With PBEsol, we obtain for Mg3 O8 Sn2 Zn1 [No. 166] (-0.8% [0001] uniaxial strain) a lattice parameter along the a axis of 6.105 Å, a lattice parameter c of 14.72 Å, a density of 5.282 g/cm3, an avg. NN distance r_NN of 2.005 Å, a d_min(O–first shell) of 1.969 Å and a longest O–neighbour distance in the first coordination sphere of 2.098 Å.